We ran DFT (LDA) on Mo2Se3Te in P3m1 (P3m1 order with 15% unlike pairs) (remark: doubtful: it includes the strain energy of another functional's geometry) and found that its energy of formation is -0.58 eV/atom.
We ran DFT-PBE on TlCaCl$_{3}$ in Pm$\bar{3}$m (at the lattice parameters of CsCaCl$_{3}$) (remark: without LO-TO splitting) and found that its top optical phonon is 237 cm-1.
When 24R-SiC (+3% (0001) biaxial strain) is calculated with DFT-PBEsol, the hole mass (harmonic mean over directions) is 0.513 m_e, the energy relative to the unstrained cell is 32.18 meV/atom and the mean in-plane stress, positive in tension is 15.72 GPa. Experimentally, unstrained SiC (6H, P63mc) has a hole mass of 1 m_e (single overall value).
When cubic ZnS is calculated with PBEsol+U (remark: doubtful: it includes the strain energy of another functional's geometry), the energy relative to the P63mc structure is -0.54 meV/atom.
When Eu$_{2}$FeB$_{4}$ in Ibam is calculated with PBE+U, the volume is 18.0 Å³/atom.
We ran optB88-vdW on NbMoN2 in R-3m and found that its calculated band gap is 0.00 eV.
We ran DFT (LDA) on MnRu$_{2}$Al in I4/mmm (at the lattice parameters of MnFe$_{2}$Al) and found that its net moment is 0.00 μB/atom.
We ran DFT-PBEsol on Ni$_{9}$Al$_{2}$Ge in P$\bar{3}$m1 and found that its calculated band gap is 0.00 eV.
We ran PW91 on C$_{3}$Si$_{5}$ in C2/c (remark: doubtful: it includes the strain energy of another functional's geometry) and found that its energy of formation is 0.13 eV/atom.
We ran DFT-PBE on Zr3Ge3N8 in R3 and found that its volume is 13.8 Å³/atom.
When anhydrite (CaSO4) in Cmcm is calculated with HSE06@PBE, the calculated band gap is 8.11 eV.
We ran DFT-PBEsol on HfSiO4 in Cmmm (at 5 GPa) and found that its mean electron mass is 0.53 m_e.
When ordered Sn$_{0.75}$Ge$_{0.25}$Se$_{2}$ in P2/m is calculated with PET-MAD-S 1.6+D3(BJ) (machine-learned potential), the volume is 25.3 Å³/atom.
When TiMoS$_{3}$ in P2$_{1}$/m is calculated with GFN1-xTB (tight binding) (remark: doubtful: it relaxed to a cell whose proportions differ from the given one's by over 8%), the density of states within about 0.2 eV of the Fermi level is 2.180 states/eV per atom.
When an ultrathin sheet of VTe$_{2}$ is calculated with DFT (LDA) (remark: doubtful), the net moment is 0.02 μB/atom.
When MgNi2AgGe2 in Pmn21 is calculated with PET-OMAD-S (machine-learned potential), the volume is 14.6 Å³/atom.
We ran DFT-r2SCAN on ordered Si$_{0.5}$Ge$_{0.25}$Sn$_{0.25}$ in Cm (+1% uniaxial deformation along [100]) and found that its density of states within about 0.4 eV of the Fermi level is 0.104 states/eV per atom.
When ordered Sn$_{0.5}$Si$_{0.5}$O$_{2}$ in Cmmm is calculated with DFT-HSE06, the calculated band gap is 3.64 eV.
We ran DFT (LDA) on TiMo in Cmme and found that its volume is 15.4 Å³/atom.
When NaLiHgTe$_{2}$ in P$\bar{4}$m2 is calculated with DFT-PBEsol, the energy of formation is -0.51 eV/atom.
We ran DFT-PBE on Ba$_{2}$CaWO$_{6}$ in I4/m (+1.2% (110) biaxial strain) (remark: doubtful) and found that its mean electron mass is 0.87 m_e.
We ran SevenNet-l3i5 (machine-learned potential) on TiNbCN in P4/mmm and found that its energy of formation is -1.08 eV/atom.
We ran optB88-vdW on ScCuTi2O6 in I-42m (remark: doubtful) and found that its mean electron mass is 1.60 m_e.
We ran GW (G0W0@PBE) on ordered Na$_{0.5}$Li$_{0.5}$S in P6$_{3}$/mmc (-3% (0001) biaxial strain) and found that its calculated band gap is 2.18 eV.